Computed values

With r2SCAN, we obtain for monoclinic NbPd8Zn2 (space group C2/m) an imaginary dielectric function ε2 (interband only) at 0.5 eV of 86, an imaginary dielectric function ε2 (interband only) at 0.75 eV of 49, an imaginary dielectric function ε2 (interband only) at 1 eV of 47, an imaginary dielectric function ε2 (interband only) at 1.25 eV of 38, an imaginary dielectric function ε2 (interband only) at 1.5 eV of 35 and an imaginary dielectric function ε2 (interband only) at 2 eV of 35.
Calculations on orthorhombic ScPt2In (space group Cmcm) with r2SCAN yield an imaginary dielectric function ε2 (interband only) at 0.5 eV of 47, an imaginary dielectric function ε2 (interband only) at 0.75 eV of 49, an imaginary dielectric function ε2 (interband only) at 1 eV of 53, an imaginary dielectric function ε2 (interband only) at 1.25 eV of 32, an imaginary dielectric function ε2 (interband only) at 1.5 eV of 21 and an imaginary dielectric function ε2 (interband only) at 2 eV of 11.
With r2SCAN, we obtain for ZrPt8Al2 (space group Immm) an imaginary dielectric function ε2 (interband only) at 3 eV of 17 and an imaginary dielectric function ε2 (interband only) at 5 eV of 8.8.
Calculations on orthorhombic NbNi4In (space group Cmcm) with r2SCAN yield an imaginary dielectric function ε2 (interband only) at 3 eV of 23 and an imaginary dielectric function ε2 (interband only) at 5 eV of 7.7.
Calculations on La8NiCu2 (space group C2/m) with r2SCAN yield an imaginary dielectric function ε2 (interband only) at 3 eV of 10 and an imaginary dielectric function ε2 (interband only) at 5 eV of 4.9.
Calculations on tetragonal ZrAg4 (space group I4/m) with r2SCAN yield an imaginary dielectric function ε2 (interband only) at 0.5 eV of 27, an imaginary dielectric function ε2 (interband only) at 0.75 eV of 25, an imaginary dielectric function ε2 (interband only) at 1 eV of 34, an imaginary dielectric function ε2 (interband only) at 1.25 eV of 40, an imaginary dielectric function ε2 (interband only) at 1.5 eV of 33 and an imaginary dielectric function ε2 (interband only) at 2 eV of 19.
Calculations on rhombohedral CoPtSi4 (space group R-3m) with r2SCAN yield an imaginary dielectric function ε2 (interband only) at 3 eV of 11 and an imaginary dielectric function ε2 (interband only) at 5 eV of 14.
With r2SCAN, we obtain for monoclinic IrPdSb (space group P21/m) an imaginary dielectric function ε2 (interband only) at 3 eV of 14 and an imaginary dielectric function ε2 (interband only) at 5 eV of 7.6.
With r2SCAN, we obtain for Sc3MgC (space group Pm-3m) an imaginary dielectric function ε2 (interband only) at 0.5 eV of 25, an imaginary dielectric function ε2 (interband only) at 0.75 eV of 17, an imaginary dielectric function ε2 (interband only) at 1 eV of 14, an imaginary dielectric function ε2 (interband only) at 1.25 eV of 11, an imaginary dielectric function ε2 (interband only) at 1.5 eV of 10 and an imaginary dielectric function ε2 (interband only) at 2 eV of 20.
Calculations on tetragonal Ca3Pd12Bi (space group P4/mmm) with r2SCAN yield an imaginary dielectric function ε2 (interband only) at 3 eV of 12 and an imaginary dielectric function ε2 (interband only) at 5 eV of 6.4.
With r2SCAN, we obtain for Ca3Ru4Sn4 (space group I-43m) an imaginary dielectric function ε2 (interband only) at 3 eV of 11 and an imaginary dielectric function ε2 (interband only) at 5 eV of 6.2.
Calculations on Y2NiIr2 (space group C2/c) with r2SCAN yield an imaginary dielectric function ε2 (interband only) at 3 eV of 13 and an imaginary dielectric function ε2 (interband only) at 5 eV of 8.4.